DFT results

α-LiMgP(331) | r2SCAN+rVV10 | γ_surf: 0.9 J/m^2
monoclinic Hf2BeSi(20-1) (space group P21/m) | DFT-r2SCAN | γ_surf: 2.4 J/m^2
orthorhombic tetraarsenic trisulfide (As4S3) (space group Pnma), (112) face | r2SCAN+rVV10 | γ_surf: 0.2 J/m^2
tetragonal CuSbAs2(001) (space group I-42d) | r2SCAN+rVV10 | γ_surf: 0.6 J/m^2